DFT results

At the r2SCAN level, B2 Ba3 Pt7 (R-3m) shows a D(EF) with spin-orbit interaction of 0.22 per eV per atom.
At the r2SCAN level, C1 Sb3 Ti5 (P6_3/mcm) shows a plasma energy of 1.98 eV, a root-mean-square Fermi velocity of 1.69 ×10⁵ m/s, an interconnect figure of merit ρλ of 23.3 ×10⁻¹⁶ Ω m², a plasma frequency along the direction where it is lowest of 1.78 eV, a maximum plasma energy ħω_p of 2.32 eV and a resistivity–mean free path product along the best axis of 17.9 ×10⁻¹⁶ Ω m².